{"compound": "FeCo4Pt4", "space_group": "C2/m", "method": "DFT (r2SCAN)", "bulk modulus [GPa]": 217}
{"compound": "Ca3Pd15Bi2", "space_group": "P-6m2", "method": "DFT (r2SCAN)", "bulk modulus [GPa]": 122}
{"compound": "Tl2CdO2", "space_group": "R-3m", "method": "DFT (r2SCAN)", "bulk modulus [GPa]": 33}
{"compound": "TmTi31C32", "space_group": "Cm", "method": "DFT (r2SCAN)", "bulk modulus [GPa]": 238}
{"compound": "BaPbF6", "space_group": "R-3m", "method": "DFT (r2SCAN)", "bulk modulus [GPa]": 54}
{"compound": "1T-zirconium ditelluride", "space_group": "P-3m1", "method": "DFT (r2SCAN)", "bulk modulus [GPa]": 20}
{"compound": "Ni3In2Sn", "space_group": "P-6m2", "method": "DFT (r2SCAN)", "bulk modulus [GPa]": 122}
{"compound": "Mn3In3SnSbO12", "space_group": "R3", "method": "r²SCAN+U", "bulk modulus [GPa]": 149}
{"compound": "Sr2La2Bi3", "space_group": "R-3m", "method": "r²SCAN+rVV10", "bulk modulus [GPa]": 23}
{"compound": "GeSiTe3", "space_group": "P-31m", "method": "r²SCAN+rVV10", "bulk modulus [GPa]": 31}
{"compound": "LiNbW3S8", "space_group": "P6_3/mmc", "method": "DFT (r2SCAN)", "bulk modulus [GPa]": 54}
{"compound": "Ba2Sc2(B2O5)(BO3)2", "space_group": "C2/c", "method": "DFT (r2SCAN)", "bulk modulus [GPa]": 101}
{"compound": "Mg7Nb18O36", "space_group": "P-3m1", "method": "DFT (r2SCAN)", "bulk modulus [GPa]": 115}
{"compound": "CsUVO6", "space_group": "P2_1/c", "method": "DFT (r2SCAN)", "bulk modulus [GPa]": 40}
{"compound": "BaScSn", "space_group": "P4/nmm", "method": "r²SCAN+rVV10", "bulk modulus [GPa]": 34}
{"compound": "Sb3AsTe2", "space_group": "P-3m1", "method": "r²SCAN+rVV10", "bulk modulus [GPa]": 37}
{"compound": "Te3SO12", "space_group": "P2_1", "method": "r²SCAN+D4", "bulk modulus [GPa]": 58}
{"compound": "CsSn9Se12S6", "space_group": "P-3m1", "method": "r²SCAN+rVV10", "bulk modulus [GPa]": 16}
{"compound": "Cs2Zr7Ta2C6Bi4", "space_group": "R-3", "method": "DFT (r2SCAN)", "bulk modulus [GPa]": 46}
{"compound": "CuTi16V7O40", "space_group": "P-1", "method": "r²SCAN+U", "bulk modulus [GPa]": 187}
{"compound": "KBaPd6", "space_group": "P-6m2", "method": "DFT (r2SCAN)", "bulk modulus [GPa]": 88}
{"compound": "YCr4Ga8", "space_group": "I4/mmm", "method": "DFT (r2SCAN)", "bulk modulus [GPa]": 82}
{"compound": "Cs2CuVTe4", "space_group": "C2/c", "system": "spin-unpolarized", "method": "r²SCAN+rVV10", "bulk modulus [GPa]": 15}
{"compound": "Ag2HgSnTe4", "space_group": "Pmn21", "method": "r²SCAN+rVV10", "bulk modulus [GPa]": 43}
{"compound": "NdHoB2N4", "space_group": "R32", "method": "DFT (r2SCAN)", "bulk modulus [GPa]": 166}
{"compound": "Cu2GeSe2S", "space_group": "Imm2", "method": "DFT (r2SCAN)", "bulk modulus [GPa]": 71}
{"compound": "Be2InNb6O11", "space_group": "P-3m1", "method": "DFT (r2SCAN)", "bulk modulus [GPa]": 73}
{"compound": "KB4CN3", "space_group": "Pmm2", "method": "DFT (r2SCAN)", "bulk modulus [GPa]": 95}
{"compound": "Co2SiB2", "space_group": "Immm", "method": "DFT (r2SCAN)", "bulk modulus [GPa]": 230}
{"compound": "ThNiIrGa2", "space_group": "P4/nmm", "method": "DFT (r2SCAN)", "bulk modulus [GPa]": 147}
{"compound": "V3F14", "space_group": "P2_1/c", "method": "r²SCAN+rVV10", "bulk modulus [GPa]": 16}
{"compound": "Ni3CrO4(SO4)2", "space_group": "P-1", "method": "r²SCAN+rVV10", "bulk modulus [GPa]": 97}